Calculated properties

Meep, on r2SCAN with the gap of HSE06 gives trigonal Sr3Mg2CdZn3Sb6 (P31m, #157) a wire-grid transmittance at 365 nm of 58 %. Meep, on r2SCAN with the gap of HSE06 predicts that Ca3Mg2Al4Si4P2 (C2/m) (gap: HSE06, wavelength: 365, period: 100, width: 30, height: 150) has a wire-grid transmittance at 365 nm of 58 %. Meep, on r2SCAN predicts that orthorhombic W5Mo4Re3C12 (Amm2, #38) has a wire-grid transmittance at 365 nm of 58 %.